Crystal, Space group, System, Method, Remark, Formation enthalpy [eV]
Fe6CoSi, P4/mmm, "neutral Fe-on-Co antisite defect, 32-atom supercell, referenced to the pure elements", MACE-MPA-0 (machine-learned potential), -, -0.20
Ag2Cr3TaS8, P2/m, "neutral H interstitial, 28-atom supercell, referenced to the pure elements", SevenNet-0 (machine-learned potential), not the ground state, 2.11